## gaseous CHCl=CHCl, name: (Z)-1,2-dichloroethylene
binary-encounter-Bethe (BEB) theory on G0W0 levels//ωB97X-D3(BJ) results
remark: not checked against measurements
electron energy at the peak of the ionization cross section: 70 eV

## gaseous Zn(nPr), name: propylzinc
binary-encounter-Bethe (BEB) theory on G0W0 levels//ωB97X-D3(BJ) results
remark: not checked against measurements
electron energy at the peak of the ionization cross section: 74 eV

## gaseous SiH2(NEtMe), name: (ethylmethylamido)dihydridosilicon
binary-encounter-Bethe (BEB) theory on G0W0 levels//ωB97X-D3(BJ) results
remark: not checked against measurements
electron energy at the peak of the ionization cross section: 68 eV

## gaseous SnMe2(CF3), name: dimethyl(trifluoromethyl)tin
binary-encounter-Bethe (BEB) theory on G0W0 levels//ωB97X-D3(BJ) results
remark: not checked against measurements
electron energy at the peak of the ionization cross section: 82 eV

## gaseous PH2(NHtBu), name: (tert-butylamino)phosphine
binary-encounter-Bethe (BEB) theory on G0W0 levels//ωB97X-D3(BJ) results
remark: not checked against measurements
electron energy at the peak of the ionization cross section: 70 eV

## gaseous c-C4H6F2, name: 1,1-difluorocyclobutane
binary-encounter-Bethe (BEB) theory on G0W0 levels//ωB97X-D3(BJ) results
remark: not checked against measurements
electron energy at the peak of the ionization cross section: 90 eV

## gaseous Ge(OEt)4, name: tetraethoxygermane
binary-encounter-Bethe (BEB) theory on G0W0 levels//ωB97X-D3(BJ) results
remark: not checked against measurements
electron energy at the peak of the ionization cross section: 79 eV

## gaseous thd, name: the neutral radical of the 2,2,6,6-tetramethyl-3,5-heptanedionato ligand
binary-encounter-Bethe (BEB) theory on G0W0 levels//ωB97X-D3(BJ) results
remark: not checked against measurements
electron energy at the peak of the ionization cross section: 78 eV

## gaseous SnH3(SH), name: trihydrido(sulfanyl)tin
binary-encounter-Bethe (BEB) theory on G0W0 levels//ωB97X-D3(BJ) results
remark: not checked against measurements
electron energy at the peak of the ionization cross section: 57 eV

## gaseous SbFCl2, name: dichlorofluoroantimony
binary-encounter-Bethe (BEB) theory on G0W0 levels//ωB97X-D3(BJ) results
remark: not checked against measurements
electron energy at the peak of the ionization cross section: 73 eV

## gaseous CH2FCH=CH2, name: 3-fluoropropene
binary-encounter-Bethe (BEB) theory on G0W0 levels//ωB97X-D3(BJ) results
remark: not checked against measurements
electron energy at the peak of the ionization cross section: 84 eV

## gaseous As(iPr)3, name: triisopropylarsine
binary-encounter-Bethe (BEB) theory on Hartree-Fock orbitals with an ωB97M-V threshold results
remark: not checked against measurements
electron energy at the peak of the ionization cross section: 72 eV

## gaseous SnMe3Br, name: bromotrimethyltin
binary-encounter-Bethe (BEB) theory on G0W0 levels//ωB97X-D3(BJ) results
remark: not checked against measurements
electron energy at the peak of the ionization cross section: 64 eV

## gaseous P(NH2)2, name: diamidophosphorus
binary-encounter-Bethe (BEB) theory on G0W0 levels//ωB97X-D3(BJ) results
remark: not checked against measurements
electron energy at the peak of the ionization cross section: 68 eV

## gaseous PF3, name: phosphorus trifluoride
binary-encounter-Bethe (BEB) theory on G0W0 levels//ωB97X-D3(BJ) results
remark: not checked against measurements
electron energy at the peak of the ionization cross section: 108 eV

## gaseous InCpMe2, name: (cyclopentadienyl)dimethylindium
binary-encounter-Bethe (BEB) theory on G0W0 levels//ωB97X-D3(BJ) results
remark: not checked against measurements
electron energy at the peak of the ionization cross section: 70 eV

## gaseous CH2SiMe3, name: trimethylsilylmethyl radical
binary-encounter-Bethe (BEB) theory on G0W0 levels//ωB97X-D3(BJ) results
remark: not checked against measurements
electron energy at the peak of the ionization cross section: 68 eV

## gaseous Si(OMe)4, name: tetramethoxysilane
binary-encounter-Bethe (BEB) theory on G0W0 levels//ωB97X-D3(BJ) results
remark: not checked against measurements
electron energy at the peak of the ionization cross section: 83 eV

## gaseous NBr3, name: nitrogen tribromide
binary-encounter-Bethe (BEB) theory on G0W0 levels//ωB97X-D3(BJ) results
remark: not checked against measurements
electron energy at the peak of the ionization cross section: 64 eV